DFT results

Compound	Symmetry	System	Method	Remark	Result
Rh(111) (clean)	-	band of the antisymmetric Ti-Cl stretch of Cl bonded to Rh and Ti (one mode per cell) at the reacting site after the step TiCl3* → TiCl2* + Cl* (earlier: TiCl4 dissociates at its bond to Cl), supercell cross-section 1.0 nm²	PBEsol	not checked against measurements; the product may have lower forms	integrated IR absorption intensity per cell, polarised along the surface normal 0.0 km/mol
bare Ta(110)	-	ordered monolayer of the alkyne C20H38 (R-C≡CH → RCC* + ½ H2, R = octadecyl), 5.21 molecules per nm², 2 per cell	rev-vdW-DF2	not checked against measurements	reaction energy per molecule relative to the uncoated surface and gas-phase molecules (negative = favorable) -5.30 eV; reaction energy per unit area relative to the uncoated surface and gas-phase molecules (negative = favorable) -27.6 eV/nm²; Φ_bare 5.01 eV
cyclo[CH2CH2CHCHCH2CHCHCH]* + O* → cyclo[CCH2CH2CHCHCHCH2CH]* + OH* on Ir(100)	-	-	rev-vdW-DF2	this method missed its lab check	E_TS − E_IS, with the reactants adsorbed separately as the initial state 0.65 eV
bilayer of BiTeCl (Te-Bi-Cl from the bottom) on BiTeCl (Cl-Bi-Te from the bottom) sliding from AcB CbA to AcB AcB stacking	-	stacking notation starts at the bottom, capitals mark anions	rev-vdW-DF2	not checked against measurements	in-plane lattice parameter a constrained to the monolayer value 4.250 Å
amorphous In-Zn-O with In:Zn = 1:2	-	Zn atom (bonded to 4 O at 1.93 to 2.09 Å) (the higher in coupling of 2 such), quenched structure 4, no defects	LAK on r2SCAN geometries	such values missed their lab check; a learned potential made the glass	C_Q (e²qQ/h) of ⁶⁷Zn 25.0 MHz
the gas-phase dissociative ionization e⁻ + AsCl2(NiPr2) → AsCl2⁺ + NiPr2 + 2 e⁻	-	-	PBE0-D3(BJ)//ωB97X-D3(BJ)	not checked against measurements	thermochemical reaction threshold ΔE(0 K) 11.11 eV
pristine (-111) facet of m-ZrO2	-	C atom (bonded to H, 2 C and Co; one of 5 alike) of intact adsorbed CoCp(CO)2, surface coverage 0.75 nm⁻²	r2SCAN on r2SCAN+rVV10 geometries	-	ground-state QTAIM charge of C -0.14 e; difference between the highest and lowest initial-state C 1s shifts of like atoms 0.13 eV
amorphous Zn2SiO4 network	-	reaction Si-O + HCl → Si-Cl + H-O of one molecule with one Si-O bond, lowest among the bonds of this kind examined	r2SCAN+rVV10	this method missed its lab check on reaction energies; a learned potential made the glass; the search is unsure in glasses with a metal	ΔE_r with respect to the isolated gas molecule and the empty glass host (exothermic if < 0) -0.48 eV
HfZrO4	Pc	S on O's site, polar orthorhombic phase, Hf and Zr in alternate (001) planes, charge -1, spin 1/2, on the O site with 1 Hf and 2 Zr at a mean 2.11 Å, about C1 symmetry, nucleus: Hf with 7 O at 2.06 to 2.24 Å, 3.29 Å from the atom with the most spin	r2SCAN on HSE06 geometries	hardly checked against measurements for such a metal; the isotropic part lacks core polarization	isotropic hyperfine coupling constant of ¹⁷⁷Hf 11.6 MHz; dipolar ¹⁷⁷Hf hyperfine coupling constant T (A∥ = a_iso + 2T) -0.80 MHz
reaction Cu(hfac)(cod)(g) + Al(CH3CH(CH2)CH3)3(g) → CuAl(s) + cod(g) + 1/3 CH3C(CH2)CH3(g) + 14/3 CH2CCH2(g) + 5/3 CO(g) + 1/3 H2O(g) + 6 HF(g)	-	cod: 1,5-cyclooctadiene, hfac: hexafluoroacetylacetonate	optB88-vdW//rev-vdW-DF2	this method missed its lab check, putting depositions too far uphill	reaction energy (electronic) 9.68 eV; reaction free energy at 200 °C with each gas at 1 bar -0.38 eV; reaction free energy at 300 °C with each gas at 1 bar -2.26 eV; reaction free energy at 400 °C with each gas at 1 bar -4.14 eV
bare GaN(10-10)	-	ordered monolayer of the carboxylic acid C7HF5O2 (R-COOH → RCOO* + H*, R = pentafluorophenyl, H* on a surface anion), 4.06 molecules per nm², 2 per cell	rev-vdW-DF2	not checked against measurements	reaction energy per molecule relative to the uncoated surface and gas-phase molecules (negative = favorable) -3.56 eV; reaction energy per unit area relative to the uncoated surface and gas-phase molecules (negative = favorable) -14.4 eV/nm²
AlH(CH3)2 adsorbed on Al-terminated Al3Ti(110) precovered with 10.0 Cl per nm²	-	1.4 nm² cell	r2SCAN+rVV10//rev-vdW-DF2	the same calculation in rev-vdW-DF2 missed its lab check on clean surfaces; the surface itself rearranges; an adsorbed state may be short-lived; the layer has a lower arrangement that the search missed; may include a further rebuilding of the surface; it binds differently on the clean surface	adsorption energy penalty vs. the clean surface (positive = weaker binding) 0.28 eV
water attack on GeH3-OH with Ge–O bond rupture under aqueous conditions	-	microsolvated by 3 additional waters, in pure water, associative channel	LC-ωPBE-D3(BJ)/SMD//B3LYP-D4	this method missed its lab check; in ωB97M-V/SMD it lies below a neighboring minimum, so is no barrier from that side	Gibbs energy change at 25 °C on going from the separated reactants to transition state 1 (Ge-O formation accompanied by 2 H transfers) 92.9 kJ/mol
Ge4SeS3	P-1	P on Se's site, an ordered alloy	r2SCAN+rVV10	-	unpaired electron number in the q = 0 state 1; unpaired electron number in the q = -1 state 0.0; P site-projected magnetic moment inside the PAW augmentation sphere, defect charge 0 0.13 μ_B
amorphous InGaZnO4 generated with a cooling rate of 270 K/ps	-	O atom (bonded to 1 In, 1 Ga and 2 Zn; 2.81 Å from the defect) at two interstitial H from a split H2 (charge 0; as one H on metal and a hydroxyl; the metals nearest to either H are Zn at 1.7 Å, In at 2.1 Å, Zn at 2.5 Å, Zn at 2.5 Å and In at 2.7 Å)	HSE06 on r2SCAN geometries	such values missed their lab check; a learned potential made the glass	¹⁷O NMR quadrupolar coupling parameter C_Q 5.82 MHz
wurtzite AlN	P63mc	Ge on Al's site next to a vacancy of N, net spin 1 μB at charge -1 and 0 μB at charge -2, in a metastable form at charge -1	HSE06	one charge is never the lowest (negative U); such values missed their lab check	emission FWHM at 0 K for hole capture in charge state -2 0.47 eV
bare GaSb(110) slab	-	etch step *GaCl + HCl(g) → *GaCl-Cl + H (on 1 Sb) (HCl splitting its H-Cl bond; once the site has reacted with 1 HCl), supercell cross-section 1.58 nm²	RPBE//r2SCAN+rVV10	not checked against measurements; a higher saddle may lie on the way; the saddle covers only a later part of the step	E_a (from the adsorbed state) 0.29 eV; E(TS) − E(separated reactants) 0.20 eV
diamond cubic Si	Fd-3m	Rh on Si's site, charge -1, no free-carrier scattering	r2SCAN + T-matrix and Boltzmann transport	this method missed its lab check on dopants that give free carriers; rough, as it's largely extrapolated to long waves; rough, as its electronic state depends on the k-points; its structure depends on the supercell's size	phonon thermal conductivity at 300 K and a defect density of 1 × 10²¹ cm⁻³ 12.9 W/(m·K)
Zn4SeS3	P-43m	Br on S's site, an ordered alloy	r2SCAN with HSE06 band edges	this method missed its lab check	highest stable charge state 1 e; minimum stable charge state 0.00 e
amorphous In-Zn-O with In:Zn = 5:1	-	O atom (bonded to 3 In and 1 Zn; 3.44 Å from the defect) at interstitial H (charge +1; as a hydroxyl; nearest metals In at 2.6 Å, In at 2.7 Å, In at 2.8 Å, In at 2.9 Å and In at 3.0 Å)	LAK on r2SCAN geometries	such values missed their lab check; a learned potential made the glass	¹⁷O NMR quadrupolar coupling parameter C_Q 2.83 MHz
amorphous mixed oxide of indium, gallium and zinc in the atomic proportions 1:1:4	-	O atom (bonded to 1 Ga and 2 Zn; 3.09 Å from the defect) at interstitial H (charge -1; as H on metal; nearest metals Zn at 1.6 Å, Zn at 1.7 Å, Ga at 3.0 Å, Ga at 3.1 Å and Zn at 3.6 Å)	r2SCAN	not checked against measurements; a learned potential made the glass; usually not the lowest form at this charge; without the cell's charged background, about 0.2 eV higher per unit of positive charge; with the core hole its sign may differ	O 1s binding energy shift in the initial-state approximation, relative to the O mean in the pristine film -0.19 eV; defect-induced initial-state shift in the O 1s binding energy of the same atom 0.04 eV
Hf substituting for Ga near the a-HfO2/a-InGa3Zn2O8 interface	-	site in the amorphous InGa3Zn2O8 film, 1.4 Å off interface 1, CN = 5 (O)	HSE06	one site in one model; shallow levels aren't counted; includes a wider rearrangement of the stack	equilibrium charge state over the entire bandgap of amorphous InGa3Zn2O8 1 e
α-As2Te3	C2/m	interstitial Ni, with the pure elements as reservoirs	HSE06	a lower state may be missing; a hybrid suits this metal reservoir poorly; not checked against measurements	formation energy with the Fermi level at midgap 0.09 eV; stable charge state q at midgap E_F 0.00 e; defect formation energy of the +1 charge state for E_F at the valence band edge -0.12 eV; defect formation energy of the 0 charge state for E_F at the valence band edge 0.09 eV
otherwise H-covered 3C-SiC(001)-2×1	-	reaction Si2H6(g) → SiH3* + SiH3* (dissociative adsorption) at the two atoms of one dimer (bare Si and bare Si), 1.52 nm² cell	RPBE//r2SCAN+rVV10	not checked against measurements	adsorption energy prior to reaction, negative for binding 0.08 eV; energy change on going from the separated reactants to the product -1.83 eV
gas-phase oxidative addition IrCp(CO) + GeH4 → IrH(GeH3)Cp(CO)	-	-	ωB97X-D3(BJ)	-	atomic charge of Ir in the first reactant from Hirshfeld population analysis 0.03 e; length of the reacting Ge–H bond in the second reactant 1.53 Å; Mayer bond order of the second reactant's reacting germanium–hydrogen bond 0.96; Hirshfeld partial charge on the Ge atom of the second reactant 0.24 e
SiH3SiHSiH3 adsorbed on the CH3O-precovered Si-terminated NbSi2(10-12) surface (7.8 CH3O/nm²)	-	cell cross-section 1.53 nm^2	rev-vdW-DF2	the surface itself rearranges; the layer rearranges into a higher form than its reference, and a lower one may exist	nearest-neighbour distance from adsorbate Si to surface Si 2.55 Å; shortest Si-Nb distance (adsorbate Si, surface Nb) 2.68 Å; shortest H-Nb distance (adsorbate H, surface Nb) 1.90 Å; max. Si-H bond length (adsorbate) 1.70 Å; longest Si–Si bond in the adsorbed species 2.48 Å
MoSi2	I4/mmm	(001) cleavage through a layer of substitutional P on Si sites, C11b structure, 2.44 P per nm² or 1 per 4 primitive cells of the plane, neutral cell, cut between atomic planes 1.33 Å apart, with Si outermost on both sides, with P in the crystal before cleaving	r2SCAN	-	q_Bader(P) -0.74 e; shortest phosphorus-molybdenum distance 2.56 Å; dilation normal to the plane of the sheet -0.02 Å
O vacancy near the interface of amorphous Al2O3 on the (001) surface of bixbyite In2O3	-	site in the amorphous Al2O3 film, 3.0 Å off interface 1, CN = 3 (Al)	r2SCAN	one site in one model; one charge is only metastable; not converged with the cell's size; a lower structure may be missing; the same calculation in HSE06 missed its lab check	E(+2/+1) − E_V in bixbyite In2O3 4.37 eV; E(+2/0) − E_V in bixbyite In2O3 3.25 eV
rhombohedral perovskite LaAlO3	-	Ru_{i} migration, path: the lowest for long-range travel, charge +1	r2SCAN	an unconfirmed saddle; not checked against measurements	migration barrier 2.43 eV
(101)-oriented alpha-cristobalite SiO2 with 4.9 surface NH2 sites per nm²	-	band of the wag of NH2 bonded to Hf and Si (the higher in wavenumber of 2 such; one mode per cell) at the reacting site after the step N-H* + HfCl4 → N-HfCl3* + HCl, supercell cross-section 1.6 nm²	r2SCAN+rVV10	not checked against measurements; one of several forms of this termination; the product may have lower forms	integrated IR absorption intensity per cell, polarised along the surface normal 36 km/mol
amorphous In-Ga-O with In:Ga = 1:1	-	O atom (neighbours Ga at 1.84 Å (which has 4 O), Ga at 1.88 Å (3 O), In at 2.17 Å (6 O); 2.49 Å from the defect) at an O vacancy (charge 0; the missing O was bonded to 1 In and 2 Ga; nearest metals Ga at 1.5 Å, In at 1.6 Å, Ga at 2.6 Å, Ga at 3.3 Å and In at 3.4 Å)	LAK ΔSCF on r2SCAN geometries	not checked against measurements; a learned potential made the glass	oxygen 1s core-level binding energy minus its mean value in the film without defects 0.02 eV
Rh_6 cluster on the bare (0001) surface of hexagonal La2O3	-	lowest-energy geometry found, no chemical reaction with the support	PBEsol	the same calculation in r2SCAN+rVV10 missed its lab check	energy per atom to break the cluster up completely into isolated adatoms on the surface 1.60 eV; detachment energy of one atom to an isolated adatom 2.32 eV; E_form per atom (vs. bulk metal) 1.96 eV; energy released per atom on forming the adsorbed cluster from free gas-phase atoms (positive if exothermic) 4.71 eV; E_4 + E_2 − E_N (adsorbed clusters, N the total number of atoms) 3.69 eV; E_3 + E_3 − E_N (adsorbed clusters, N the total number of atoms) 4.55 eV